InO₄Sb (space group I4₁md) | DFT-r2SCAN | E_form -1.68 eV per atom